First-principles data

Q: What does PBEsol (partly with r²SCAN force constants) + T-matrix and Boltzmann transport give for Bi on Si's site in zinc-blende GeSi [F-43m] (ordered model, charge +1, no free-carrier scattering) (remark: the same calculation in r2SCAN missed its lab check on dopants that give free carriers; from a small supercell, whose images affect the defect strongly; the real, disordered material conducts heat much less well)?
A: The lattice thermal conductivity at 300 K for a defect concentration of 1 × 10¹⁷ cm⁻³ is 106 W/(m K), the phonon thermal conductivity at 300 K and a defect density of 1 × 10¹⁸ cm⁻³ is 95.2 W/(m K), the κL at 300 K with 1 × 10¹⁹ defects/cm³ is 72.4 W/(m K), the lattice thermal conductivity at 300 K for a defect concentration of 1 × 10²⁰ cm⁻³ is 37.1 W/(m K) and the phonon heat conductivity for 1 × 10²¹ defects per cubic centimeter at 300 K is 12.2 W/(m K).

Task: estimate the PBEsol (partly with r²SCAN force constants) + T-matrix and Boltzmann transport result for Y(Al) in AlN (charge state 0, 1×10²⁰ defects per cm³) (remark: the same calculation in r2SCAN missed its lab check).
Answer: in-plane (⊥ c) lattice thermal conductivity at 300 K 123 W/(m K) and κph(300 K) along c 122 W/(m K)